DFT results

According to PBEsol, FeCo2NiB2 (Fmm2) has a lattice constant a of 4.160 Å, a lattice constant b of 7.051 Å, a lattice constant c of 6.950 Å, a density of 8.277 g/cm³, a mean distance to the nearest neighbour of 2.102 Å and a shortest distance from B to its first shell of neighbours of 2.080 Å.